low-density amorphous InGaZnO4 (4.75 g/cm³), O atom (bonded to 2 In, 1 Ga and 1 Zn; 3.53 Å from the defect) at an O vacancy (charge +2; the missing O was bonded to 3 In and 1 Ga; nearest metals In at 2.4 Å, In at 2.6 Å, Ga at 2.7 Å, In at 3.0 Å and Zn at 3.6 Å) by r2SCAN (remark: such values missed their lab check; a learned potential made the glass; the structure isn't a minimum in HSE06; includes a lasting rearrangement of the glass) => quadrupole coupling C_Q of ¹⁷O 1.71 MHz, field-gradient asymmetry η 0.81